Simulation summary

formula & symmetry & case & functional & remark & surface energy [J/m2] \\
\hline
CoPt$_4$(10$\bar{1}$1) surface & R$\bar{3}$m, No. 166 & 4.7 Å slab & r2SCAN & - & 1.86 \\
VNiGe(110) surface & P2$_1$/m, No. 11 & 11.3 Å slab & r2SCAN & - & 2.17 \\
Cu$_3$Si(0001) surface & P6$_3$/mmc, No. 194 & 4.1 Å slab & BEEF-vdW & doubtful: it includes the strain energy of another functional's geometry & 1.04 \\
NaCdAs & Pnma & (001) surface, 4.0 Å film & r2SCAN+rVV10+SOC & doubtful: it includes the strain energy of another functional's geometry & 0.55 \\